According to PBEsol on r2SCAN geometries, interstitial Co in amorphous TeO2 (Fermi level at mid-gap) (remark: not checked against measurements; a learned potential made the glass) has a ground-state charge state of 2 e.

At the ωB97M-V/SMD//B3LYP-D4 level, the fourth transition state in the aqueous cleavage of the Si-N bond of Si(CH2SiH3)(OH)2-NHSiH3 (a cluster model of SiCN) by F⁻ with NH4⁺ (3 further explicit waters, etchant at 1 mol/L, its parts already together, associative path; at this point: Si-N breaks) shows a Si–N(leaving group) Wiberg bond index of 0.21, an IAO-derived charge of the silicon center of 1.78 e and a partial charge on the leaving nitrogen from intrinsic atomic orbital analysis of -0.96 e.

According to GGA-PBEsol, Pd_4/SiO2(101) (α-cristobalite, 2.4 OSiMe3 nm⁻², 2.4 OH nm⁻²) (lowest form found, unreacted with the surface) (remark: the same calculation in r2SCAN+rVV10 missed its lab check; may include a change of the surface itself; an atom lies within the surface; rests on an intact structure that is metastable against reacting with the surface) has a binding energy per atom relative to isolated adatoms (positive = bound) of 0.39 eV, a single-atom removal energy, referenced to an isolated adatom on the surface of 1.02 eV and a fragmentation energy into adsorbed clusters of 2 and 2 atoms of 1.08 eV.

According to rev-vdW-DF2, the reaction MoO2Br2* → MoO2Br* + Br* on Mo(110) precovered with 23.2 B per nm² (1.12 nm² cell) (remark: this method missed its lab check on clean surfaces' barriers; a ligand has nearly left the adsorbed molecule; the saddle has no imaginary mode on a rigid slab) has an Ea from the adsorbed reactant of 0.04 eV.